Computed values

Within ωB97X-D3(BJ), an intermediate minimum on the potential energy surface for the gas-phase ligand exchange RhCl(PF3)2 + Al(C2H5)3 → Rh(C2H5)(PF3)2 + Al(C2H5)2Cl (singlet state, after bond formation but before bond cleavage) is found to have an Al-Cl bond distance (bond that forms during the reaction) of 2.26 Å and an Al–Cl Mayer BO (bond made in the reaction) of 0.64. an intermediate minimum on the potential energy surface for the gas-phase ligand exchange Ti(CH3)Cl3 + AlH(CH3)2 → TiH(CH3)Cl2 + Al(CH3)2Cl (singlet state, after bond formation but before bond cleavage) was studied in ωB97X-D3(BJ), where its Al-Cl bond distance (bond that forms during the reaction) equals 2.25 Å and its Al–Cl Mayer BO (bond made in the reaction) equals 0.66. Within ωB97X-D3(BJ), an intermediate of the gas-phase ligand exchange RhCl3 + Al(N(CH3)2)3 → Rh(N(CH3)2)Cl2 + Al(N(CH3)2)2Cl (singlet, with both the old and the new bonds) is found to have an Al-Cl bond distance (bond that forms during the reaction) of 2.22 Å and an Al–Cl Mayer BO (bond made in the reaction) of 0.81. the product complex for the gas-phase ligand-exchange reaction MoO(CH3)3Cl + Al(CH3)3 → MoO(CH3)4 + Al(CH3)2Cl (multiplicity = 1) was studied in ωB97X-V, where its Al-Cl bond distance (bond that forms during the reaction) equals 2.27 Å and its Al–Cl Mayer BO (bond made in the reaction) equals 0.63.